Computed values

Task: estimate the r²SCAN+U+rVV10 result for the (111) surface of MgSeO4 (Cmcm).
Answer: surface energy 0.79 J m⁻²